Computed values

InGaZnO<sub>4</sub> (amorphous), O atom (bonded to 3 In and 1 Ga; 3.38 Å from the defect) at an O vacancy with one H 4.1 Å away (charge -1; as H on metal; the missing O was bonded to 2 Ga and 1 Zn; the metals nearest to the vacant site are In at 2.0 Å, In at 2.1 Å, In at 2.4 Å, Ga at 2.8 Å and Ga at 3.5 Å) / HSE06 on r2SCAN geometries (remark: such values missed their lab check; a learned potential made the glass; it may ionize in a larger cell; metals trap two of the electrons, and in HSE06 such forms are almost never as stable as charge +1) / quadrupole coupling C_Q of ¹⁷O -2.45 MHz